Computed values

[r²SCAN ΔSCF on r²SCAN+rVV10 geometries] hydroxylated monoclinic ZrO2(-111) surface (4.5 bridging OH/nm²), surface Zr atom (bonded to 6 O, and to Cl of the adsorbate; 1.6 Å below the adsorbate-free surface's top heavy atom; one of 2 alike) beside the adsorbed product of the step O-H* + SiCl4 → O-SiCl3* + HCl, coverage 0.75 per nm² (remark: its lab check passed, but had no case like this; the product may have lower forms; less sure for a transition metal in a compound): EB(Zr 3d5/2) − EB(substrate Zr 3d5/2) = -0.01 eV, ΔBE_initial(Zr 3d5/2) vs. substrate peak = -0.07 eV, ΔBE_final(Zr 3d5/2) vs. substrate peak = 0.06 eV
[HSE06 at r²SCAN's lattice] monoclinic HfO2 (P21/c), Zr on Hf's site next to interstitial N, charge +3, C1 symmetry, local vibrational mode: the highest of 2 (remark: its lab check passed, but had no case like this; the structure may be metastable in r2SCAN): vibrational wavenumber in the harmonic approximation using a cell with 96 sites and a single k point = 1078 cm-1
[HSE06 on r²SCAN geometries] Si-site-doped SiGe (F-43m) with 8.7×10²⁰ In atoms per cm³ (3.7% of that sublattice), ordered alloy, periodic array of neutral dopants, at the undoped r2SCAN lattice, no spin-orbit coupling (remark: not checked against measurements): shift of the lowest VBM sublevel (doped − undoped) = -0.559 eV, share of the valence-band-edge spectral weight in the lowest split level = 20 %, dopant-induced energy shift of the second-lowest-lying state split from the valence-band edge = 0.293 eV, second-lowest-sublevel spectral weight of the split valence band edge Ev = 78 %
[r²SCAN+rVV10] rearranged hexagonal La2O3(0001) surface, hydroxylated with OH groups, with 2.5 F/nm² substituted one-for-one for OH, 1.20 nm² cell: mean Bader charge before modification of surface La bonded to 1 F of the added atoms = 2.15 e, ⟨q_Bader⟩ after modification, surface La coordinated by 1 added F = 2.17 e, initial mean bond distance to back-bonded O neighbors, intact bonds, for surface La that takes up 1 added F = 2.547 Å, average length of the unbroken La–O back bonds after surface modification, for surface La atoms with 1 added F attached = 2.528 Å